First-principles data

amorphous In-Ga-Zn oxide (In:Ga:Zn = 5:1:3), O atom (bonded to 3 In; to 4 In without the defect; 2.39 Å from the defect) at an O vacancy holding one H (charge +1; as H on metal; the missing O was bonded to 3 In and 1 Zn; nearest metals In at 1.9 Å, In at 2.5 Å, In at 2.5 Å, Zn at 2.6 Å and In at 3.3 Å) by LAK on r2SCAN geometries (remark: such values missed their lab check; a learned potential made the glass; includes a lasting rearrangement of the glass) -> C_Q(¹⁷O) 4.17 MHz
gaseous Ni(CO)2, name: dicarbonylnickel by PBE0-D3(BJ)//ωB97X-D3(BJ) (remark: not checked against measurements; the double hybrid and the other functionals disagree) -> vertical ionization energy 7.87 eV, vertical electron affinity 0.47 eV, electron affinity (adiabatic) 0.67 eV, VDE (anion) 0.83 eV
amorphous multicomponent oxide with In, Ga and Zn cations in a mole ratio of 1:1:4, O atom (bonded to 2 In and 2 Zn at 2.01 to 2.22 Å), quenched, defect-free, sample ID 1 by LAK on r2SCAN geometries (remark: such values missed their lab check; a learned potential made the glass) -> C_Q(¹⁷O) 1.95 MHz
one H atom on free-standing monolayer h-BN with a divacancy, at the transition state for passing through by r2SCAN+rVV10 -> out-of-plane distance from the sheet's midplane 0.01 Å, Bader charge on H 0.47 e, magnetic moment in the PAW sphere of H 0.01 μB, minimum interatomic distance d_min between guest hydrogen and the sheet's nitrogen 1.02 Å, max. atomic displacement (sheet) 0.45 Å, sheet distortion energy ΔE_dist 0.12 eV
the gas-phase ion-pair formation e⁻ + MoO2HCl → MoO2Cl⁺ + H⁻ + e⁻ by CCSD(T)//ωB97X-D3(BJ) (remark: not checked against measurements; some of this molecule's thresholds have a large triples correction) -> thermochemical onset at 0 K 11.55 eV
amorphous multicomponent oxide with In, Ga and Zn cations in a mole ratio of 1:3:2, O atom (bonded to 2 Ga and 1 Zn; 3.14 Å from the defect) at an O vacancy holding two H (charge 0; as two H on metals; the missing O was bonded to 2 In and 1 Ga; nearest metals In at 1.8 Å, Ga at 1.8 Å, In at 2.3 Å, Ga at 3.1 Å and Ga at 3.2 Å) by LAK on r2SCAN geometries (remark: such values missed their lab check; a learned potential made the glass) -> C_Q(¹⁷O) 4.49 MHz
oxidation of the In–N bond in the InN cluster model In(OH)2(H2O)-NH2 by H2O2 in aqueous solution, stepwise oxidation mechanism, 3 additional explicit waters, etchant concentration 1 mol/L by r2SCAN-D4/SMD//B3LYP-D4 (remark: this method missed its lab check; the metal has fewer neighbors than in many solids, so may react far more easily than its film; the metal may hold too few waters; ωB97M-V's barriers on metals are below measured ones) -> largest free energy barrier at 25 °C measured from the reactants or any preceding minimum 103.1 kJ mol⁻¹, log10 of the Eyring rate constant per bond (s⁻¹) at 25 °C and 1 M etchant -5.3
β-Si3N4(0001) with 6.0 NH2 and 6.0 NH per nm², reaction N-SiH(NMe2)2* + NH3 → N-SiH(NH2)(NMe2)* + HNMe2 (co-reactant's ligand exchange; following N-H* + SiH(NMe2)3 → N-SiH(NMe2)2* + HNMe2; the grafted Si is bonded to one NH of the surface), 1.50 nm² cell by ωB97M-V//r2SCAN+rVV10 (remark: r2SCAN+rVV10 missed its lab check on barriers) -> activation energy from the adsorbed state 1.82 eV, energy of the transition state above the separated reactants 1.44 eV, activation energy of the reverse reaction starting from the adsorbed products 1.62 eV
rutile titania [P42/mnm, No. 136], interstitial Al atom (Al_i) by DD-RSH-CAM (remark: a lower state may be missing; this method missed its lab check on levels) -> ZPL position for hole capture by a center of charge +2 3.33 eV, lattice reorganization energy λ (h⁺ capture, initial q = +2) 1.16 eV, mean phonon energy ħω for hole capture at q = +2 80 meV, lower-bound Huang-Rhys factor for capture of a hole by the defect with charge +2 14.4, classical barrier for nonradiative hole capture in charge state +2 1.02 eV, emission peak energy for radiative hole capture in charge state +2 2.17 eV
F absorbed interstitially just under the Si-terminated CoSi2(111) surface, fluorine overlayer of 4.0 atoms/nm² (2 per cell), most loosely bound atom at its most stable interstitial site 2.58–5.16 Å deep, others left adsorbed by BEEF-vdW on rescaled rev-vdW-DF2 geometries (remark: the same calculation in rev-vdW-DF2 missed its lab check on pure metals; the thin clean slab is slightly more stable with its upper planes slid; a whole plane shifted sideways, so it may depend on the slab's size) -> energy relative to adsorbed F 3.95 eV
formation of RuF4 and HF from RuF5 and a free H atom via gas-phase abstraction by CCSD(T)//ωB97X-D3(BJ) (remark: the same calculation in ωB97M-V missed its lab check on transition metals' reaction enthalpies) -> ΔH_rxn at 298 K -334.6 kJ mol⁻¹
gas-phase reaction SiF4(py) → SiF4 + pyridine, py: pyridine by ωB97M-V//PBE0-D3(BJ) (remark: not checked against measurements) -> bond dissociation enthalpy (BDE) at 298 K 40.7 kJ mol⁻¹, ΔG_rxn at 298 K and 1 bar -3 kJ mol⁻¹, ΔG_rxn at 500 K and 1 bar -35 kJ mol⁻¹, ΔG_rxn at 700 K and 1 bar -66 kJ mol⁻¹
OsAl [Pm-3m], H trapped at a vacancy of Os, H next to 1 Os and 4 Al by r2SCAN (remark: rough, from a coarse k-mesh) -> relaxation volume -0.7 Å3
Ge(NH2)⁻ formation by electron attachment to gas-phase GeH(NH2) with loss of a neutral hydrogen atom by ωB97M-V//ωB97X-D3(BJ) (remark: not checked against measurements) -> thermochemical onset at 0 K 2.76 eV
cyclo[C(CHCH3)CHCH(O)CHCHCH]* on Mo(111) by optB88-vdW//rev-vdW-DF2 (remark: the same calculation in rev-vdW-DF2 missed its lab check) -> E_form (ref. CH4(g), H2O(g), H2(g)) 5.35 eV
Sc3Cu4Ge4 [Immm, No. 71], structure optimized with r2SCAN, axes chosen so that c > b > a by HSE06 + Boltzmann transport with a constant relaxation time (remark: the same calculation in r2SCAN missed its lab check on Hall coefficients for a constant mean free path; a component's sign depends on the scattering that is assumed; so anisotropic that a polycrystal's value can lie far from the mean) -> low-field Hall coefficient R_0 for H ∥ a at T = 295 K 5.81 ×10⁻¹⁰ m³/C, normal Hall coefficient at 295 K (low field along b, negative for n-type conduction) -0.461 ×10⁻¹⁰ m³/C, ordinary Hall resistivity per unit field ρ_H/B at 295 K for weak B along c (negative for electron-like conduction) 9.97 ×10⁻¹⁰ m³/C, direction-averaged ordinary low-field Hall coefficient R_H at 295 K (negative for electrons) 5.11 ×10⁻¹⁰ m³/C
gaseous HfEt, name: ethylhafnium by ωB97M-V//ωB97X-D3(BJ) (remark: spin-contaminated) -> change in cation energy upon geometry optimization from the neutral structure (cation rearranges) -0.11 eV
N dangling bond (backed by three Si) near the interface of Si3N4 on Si(111), 5.2 Å into the amorphous Si3N4 from interface 1, total charge 0, reaction: N• + H2 → N-H + H by HSE06 (remark: one path at one site in one model; not checked against measurements) -> energy of the transition state relative to the neutral passivated site alone and a free H atom 0.54 eV, energy of the final state relative to the neutral passivated site alone and a free H atom 0.22 eV
octahedral-to-trigonal-bipyramidal conversion [InCl2(OH)(H2O)3] → [InCl2(OH)(H2O)2] in water (both S = 0), H₂O(l) used to balance the equation by ωB97M-V/SMD//B3LYP-D4 with no outer waters (remark: not checked against measurements) -> ΔG° at 25 °C -0.4 kJ mol⁻¹
silicon substituted for carbon near the interface of SiO2 with the (1-100) face of 4H-SiC, mixed O/Si coordination (1 O, 3 Si), 0.2 Å inside a-SiO2 from interface 1 by HSE06 (remark: one site in one model; this method missed its lab check) -> (+1/0) charge transition level above the VBM of 4H-SiC 0.50 eV, +1/0 transition level below the CBM of 4H-SiC 2.63 eV, Fermi level above the amorphous SiO2 VBM at which charge states +1 and 0 have equal formation energy 2.66 eV, E_CBM(a-SiO2) − ε(+1/0) 4.82 eV
bare TiN (100) substrate, surface Ti atom (bonded to 5 N, and to C of the adsorbate; 0.1 Å below the adsorbate-free surface's top heavy atom; one of 2 alike) beside intact adsorbed benzaldehyde, coverage 0.86 × 10¹⁴ cm⁻² by r2SCAN+rVV10 -> d_min(Ti–N) 2.05 Å, maximum Ti–N bond length 2.13 Å, surface–adsorbate Ti–C bond length 2.62 Å
reaction NiCp(NO)(g) + 7/2 SiH2I2(g) → NiSi2(s) + CpH(g) + 3/2 SiI2(g) + 1/2 N2(g) + H2O(g) + 4 HI(g) by rev-vdW-DF2 (remark: this method missed its lab check, putting depositions too far uphill) -> reaction energy without zero-point or thermal corrections 0.76 eV, reaction free energy at 200 °C with each gas at 1 bar -1.52 eV, reaction free energy at 300 °C with each gas at 1 bar -1.98 eV, reaction free energy at 400 °C with each gas at 1 bar -2.44 eV
ZrO2 [Pca21], C on O's site, on the 4a site with 3 Zr + 1 O neighbours at a mean 2.23 Å by G₀W₀@r2SCAN + r2SCAN relaxation energies (remark: the host's gap may be too narrow; not converged with the cell's size; not checked against measurements) -> (+4/+3) CTL above the VBM 2.45 eV, (+1/-1) CTL above the VBM 3.10 eV, (-1/-2) CTL above the VBM 3.24 eV
free-standing InSe monolayer with an C adatom by HSE06 (remark: the same atoms are lower as another defect; not checked against measurements) -> formation energy when neutral (from graphite) 5.77 eV
the reaction CH3C(CH3)O* → CH3C(CH2)O* + H* on Cu(111) by optB88-vdW//rev-vdW-DF2 (remark: not checked against measurements) -> surface reaction energy ΔE, each adsorbate in its own cell 0.36 eV
dissociative ionization of gaseous InCl2(OSiH3) by electron impact to give InCl2, rearranged SiH3O⁺ and 2 outgoing electrons by r2SCAN-D4//ωB97X-D3(BJ) (remark: not checked against measurements) -> thermochemical onset at 0 K 9.82 eV
hydroxyl-covered (111) facet of bixbyite-structured In2O3 carrying 3.4 bridged OH groups per square nanometer, after taking up 0.6 HF per square nanometer, periodic surface cell, 1.78 nm² in area by r2SCAN+rVV10 (remark: from a provisional projection) -> ICOHP(H-O), mean for added H bonded to 1 O -9.21 eV, average H–O ICOBI of added H atoms coordinated to 1 O 0.78
formation of Mo(NH)Br3* and H* from Mo(NH2)Br3* on the Mo/N-terminated β-Mo2N(001) slab by harmonic transition-state theory on r2SCAN+rVV10//rev-vdW-DF2 (remark: the same calculation in rev-vdW-DF2 missed its lab check on barriers; may include the slab's own magnetism) -> lg(k_fwd/s⁻¹) at 200 °C -2.2, lg(k_fwd/s⁻¹) at 300 °C 0.5, lg(k_fwd/s⁻¹) at 400 °C 2.5
the gas-phase ion-pair formation e⁻ + RuOCl3 → RuCl3⁺ + O⁻ + e⁻ by B2GP-PLYP-D3(BJ)//ωB97X-D3(BJ) (remark: not checked against measurements) -> thermochemical onset at 0 K 12.51 eV
oxidation of the In–Sb bond in the InSb cluster model InCl2(H2O)-SbH2 by H2O2 in aqueous solution, stepwise oxidation mechanism, 3 additional explicit waters, etchant concentration 1 mol/L by ωB97M-V/C-PCM//B3LYP-D4 (remark: this method missed its lab check; B3LYP-D4 and ωB97M-V disagree, so the saddle may be misplaced; probably too high, as this functional overestimates saddles with a long O-O bond; the metal has fewer neighbors than in many solids, so may react far more easily than its film; the metal may hold too few waters; ωB97M-V's barriers on metals are below measured ones) -> largest free energy barrier at 25 °C measured from the reactants or any preceding minimum 118.5 kJ mol⁻¹, log10 of the Eyring rate constant per bond (s⁻¹) at 25 °C and 1 M etchant -8.0
Ru(0001) with one hcp-bound O atom per four top-layer Ru atoms (2×2 periodicity), C atom (bonded to 3 H and C) of intact adsorbed EtI, coverage 0.99 × 10¹⁴ cm⁻² by r2SCAN on r2SCAN+rVV10 geometries -> ground-state partial charge on C from Bader analysis 0.10 e, Bader charge on core-ionised C, counting the hole's positive charge -1.11 e, screening electrons gained by the adsorbate with the core hole (Bader count, which overstates charge transfer) 0.43
amorphous multicomponent oxide with In, Ga and Zn cations in a mole ratio of 2:1:2, H atom (neighbours Zn at 1.78 Å (which has 4 O), In at 2.18 Å (4 O); nearest O at 2.37 and 2.42 Å) with the most spin in its sphere at an O vacancy holding two H (charge +1; as two H on metals; the missing O was bonded to 3 In and 1 Zn; nearest metals In at 2.0 Å, Zn at 2.1 Å, In at 2.3 Å, In at 2.5 Å and Zn at 3.6 Å) by HSE06 on r2SCAN geometries (remark: a learned potential made the glass; the structure isn't a minimum in HSE06; this form is never the stable one in HSE06) -> s-projected atomic spin population (PAW sphere) 0.231 electrons